## 2H-carborundum [P6₃mc], biaxially strained by -1% in the (101̄0) plane
HSE06@PBE results
computed band gap: 3.17 eV
experiment: unstrained SiC (2H, P63mc): band gap 3.2 eV

## Sr2SO [P4/mmm]
HSEsol results
computed band gap: 3.31 eV

## lithium borocarbide [P6₃/mmc], P = 12 GPa
HSE06@PBE results
computed band gap: 1.57 eV

## SnGeO₄ [I4̄m2], biaxially strained by -3% in the (100) plane
GGA-PBEsol results
computed band gap: 1.67 eV